| formula | space group | functional | result |
|---|---|---|---|
| Ag6In2Sn | P-1 | r2SCAN | plasma frequency 5.88 eV; rms Fermi velocity 10.0 ×10⁵ m/s; resistivity times mean free path 15.1 ×10⁻¹⁶ Ω m²; lowest plasma frequency 5.44 eV; highest plasma frequency 6.49 eV; resistivity times mean free path along best axis 12.9 ×10⁻¹⁶ Ω m² |
| CuY₆Br₁₀ | P1̄ | r2SCAN+rVV10 | plasma frequency 1.53 eV; rms Fermi velocity 2.81 ×10⁵ m/s; resistivity times mean free path 62.1 ×10⁻¹⁶ Ω m²; lowest plasma frequency 1.10 eV; highest plasma frequency 1.83 eV; resistivity times mean free path along best axis 45.0 ×10⁻¹⁶ Ω m² |
| Al₄Ir₂RhTi | R3̄m | r2SCAN | plasma frequency 2.93 eV; rms Fermi velocity 3.40 ×10⁵ m/s; resistivity times mean free path 20.7 ×10⁻¹⁶ Ω m²; lowest plasma frequency 2.93 eV; highest plasma frequency 2.94 eV; resistivity times mean free path along best axis 19.2 ×10⁻¹⁶ Ω m² |
| InAg₁₂Mg₃ | P4/mmm | r2SCAN | plasma frequency 7.64 eV; rms Fermi velocity 12.0 ×10⁵ m/s; resistivity times mean free path 10.5 ×10⁻¹⁶ Ω m²; lowest plasma frequency 7.17 eV; highest plasma frequency 7.87 eV; resistivity times mean free path along best axis 9.90 ×10⁻¹⁶ Ω m² |
| AgSe | Cmcm | r2SCAN+rVV10 | plasma frequency 3.01 eV; rms Fermi velocity 5.00 ×10⁵ m/s; resistivity times mean free path 27.9 ×10⁻¹⁶ Ω m²; lowest plasma frequency 1.16 eV; highest plasma frequency 3.68 eV; resistivity times mean free path along best axis 18.1 ×10⁻¹⁶ Ω m² |
| ZnNi₃Ti₂ | P3̄m1 | r2SCAN | plasma frequency 2.68 eV; rms Fermi velocity 2.17 ×10⁵ m/s; resistivity times mean free path 15.9 ×10⁻¹⁶ Ω m²; lowest plasma frequency 2.60 eV; highest plasma frequency 2.85 eV; resistivity times mean free path along best axis 14.4 ×10⁻¹⁶ Ω m² |
| Pd₃MoHf₄ | P4/mmm | r2SCAN | plasma frequency 4.72 eV; rms Fermi velocity 4.22 ×10⁵ m/s; resistivity times mean free path 10.0 ×10⁻¹⁶ Ω m²; lowest plasma frequency 4.36 eV; highest plasma frequency 4.90 eV; resistivity times mean free path along best axis 9.33 ×10⁻¹⁶ Ω m² |
| AgAu3 | I4/mmm | r2SCAN | plasma frequency 8.33 eV; rms Fermi velocity 13.3 ×10⁵ m/s; resistivity times mean free path 9.59 ×10⁻¹⁶ Ω m²; lowest plasma frequency 8.20 eV; highest plasma frequency 8.59 eV; resistivity times mean free path along best axis 9.00 ×10⁻¹⁶ Ω m² |
| PtMgBa | Pnma | r2SCAN | plasma frequency 3.18 eV; rms Fermi velocity 5.69 ×10⁵ m/s; resistivity times mean free path 29.2 ×10⁻¹⁶ Ω m²; lowest plasma frequency 2.93 eV; highest plasma frequency 3.59 eV; resistivity times mean free path along best axis 23.4 ×10⁻¹⁶ Ω m² |
| Ag₃PdY₂ | Pmm2 | r2SCAN | plasma frequency 4.69 eV; rms Fermi velocity 5.29 ×10⁵ m/s; resistivity times mean free path 13.0 ×10⁻¹⁶ Ω m²; lowest plasma frequency 3.40 eV; highest plasma frequency 5.45 eV; resistivity times mean free path along best axis 10.2 ×10⁻¹⁶ Ω m² |
| Zn₃Co₂Si | Fd3̄m | r2SCAN | plasma frequency 2.27 eV; rms Fermi velocity 3.11 ×10⁵ m/s; resistivity times mean free path 30.6 ×10⁻¹⁶ Ω m² |
| Ga₈IrLa₂ | P4/mmm | r2SCAN | plasma frequency 4.75 eV; rms Fermi velocity 7.15 ×10⁵ m/s; resistivity times mean free path 16.3 ×10⁻¹⁶ Ω m²; lowest plasma frequency 2.90 eV; highest plasma frequency 5.45 eV; resistivity times mean free path along best axis 12.6 ×10⁻¹⁶ Ω m² |
| Pd₃YCa₂ | Cmmm | r2SCAN | plasma frequency 4.72 eV; rms Fermi velocity 6.47 ×10⁵ m/s; resistivity times mean free path 15.7 ×10⁻¹⁶ Ω m²; lowest plasma frequency 4.68 eV; highest plasma frequency 4.76 eV; resistivity times mean free path along best axis 15.1 ×10⁻¹⁶ Ω m² |
| Co₂YGeP | I4mm | r2SCAN | plasma frequency 4.51 eV; rms Fermi velocity 5.20 ×10⁵ m/s; resistivity times mean free path 13.0 ×10⁻¹⁶ Ω m²; lowest plasma frequency 3.88 eV; highest plasma frequency 5.57 eV; resistivity times mean free path along best axis 9.09 ×10⁻¹⁶ Ω m² |
| CuZr₂La | P4mm | r2SCAN | plasma frequency 3.71 eV; rms Fermi velocity 4.24 ×10⁵ m/s; resistivity times mean free path 15.6 ×10⁻¹⁶ Ω m²; lowest plasma frequency 2.58 eV; highest plasma frequency 4.16 eV; resistivity times mean free path along best axis 12.5 ×10⁻¹⁶ Ω m² |
| Ga₅InBa₅ | P6̄m2 | r2SCAN | plasma frequency 2.04 eV; rms Fermi velocity 3.40 ×10⁵ m/s; resistivity times mean free path 45.0 ×10⁻¹⁶ Ω m²; lowest plasma frequency 2.04 eV; highest plasma frequency 2.05 eV; resistivity times mean free path along best axis 41.6 ×10⁻¹⁶ Ω m² |